Simulation summary

rev-vdW-DF2 predicts that the reaction Ru(chd)* → Ru(cyclo[CH2CHCHCHCHCH])* + H* on Ru(10-15) (chd: 1,3-cyclohexadiene) (remark: this method missed its lab check) has an energy barrier for the surface reaction from the adsorbed initial state of 0.28 eV.
rev-vdW-DF2 predicts that the reaction Mo(CH2CHCH2)Cp(CO)* → Mo(CH2CHCH2)(CO)* + (Cp)* on Mo(321) (remark: this method missed its lab check; the saddle is mainly another motion than the bond's breaking) has an energy barrier for the surface reaction from the adsorbed initial state of 0.20 eV.
rev-vdW-DF2 gives the surface reaction CF$_2$C(O)O_ads → CFC(O)O_ads + F_ads on single-crystal Rh(211) (remark: this method missed its lab check) an energy barrier for the surface reaction from the adsorbed initial state of 0.71 eV.
rev-vdW-DF2 predicts that the reaction SiF2* → SiF* + F* on Ir(211) (remark: this method missed its lab check) has an energy barrier for the surface reaction from the adsorbed initial state of 0.81 eV and an apparent activation energy relative to the gas-phase reactant of -2.55 eV.
r2SCAN+rVV10//rev-vdW-DF2 gives the fragmentation of surface-bound Mo(NH)(OH)Cl into surface-bound Mo(NH)Cl and OH on the (001) face of beta-Mo$_2$N terminated by molybdenum and nitrogen (remark: the same calculation in rev-vdW-DF2 missed its lab check) an energy barrier for the surface reaction from the adsorbed initial state of 0.70 eV.